Within r2SCAN+U, Mg30FeCrO32 (Pmmm) is found to have a hole mass (along c) of 13 m_e and a hole mass (along b) of 49 m_e. Within r2SCAN+U+rVV10, CsVBr3 (P63/mmc) is found to have a hole mass (in the ab plane) of 11 m_e and a hole mass (along c) of 5.2 m_e. Within r2SCAN, LiGdSe2 (I41/amd) is found to have a hole mass (in the ab plane) of 0.86 m_e and a hole mass (along c) of 0.99 m_e. Within r2SCAN, BaMgZnV2O8 (Iba2) is found to have a hole mass (along c) of 11 m_e, a hole mass (along b) of 12 m_e and a hole mass (along a) of 13 m_e. CsFeH3CP2O10 (P21/c) was studied in r2SCAN+U+rVV10, where its hole mass (along c) equals 2.2 m_e and its hole mass (along b) equals 33 m_e. Within r2SCAN+rVV10, Sr(SH)I (P63mc) is found to have a hole mass (in the ab plane) of 4.5 m_e and a hole mass (along c) of 1.4 m_e. Tl2LaBiSe4 (P2/m) was studied in r2SCAN+rVV10, where its hole mass (at 4° from the normal to the ab plane) equals 0.31 m_e and its hole mass (across that direction) equals 0.49 m_e. Within r2SCAN, ScGaO3 (Pnma) is found to have a hole mass (along b) of 0.98 m_e, a hole mass (along a) of 6.0 m_e and a hole mass (along c) of 18 m_e.